Computed values

When Sc2HfZr2Co2 [P1] is calculated with PET-OMat-S (machine-learned potential), the average volume per atom is 19.5 Å^3/atom.